| Formula | Space group | Functional | Result |
|---|---|---|---|
| BaGa2Te2Se2 | Cccm | r²SCAN+rVV10 | G 17 GPa; modulus of elasticity 42 GPa |
| Mg7FeSi4O16 | P-1 | r²SCAN+U | E_f -3.0 eV atom⁻¹ |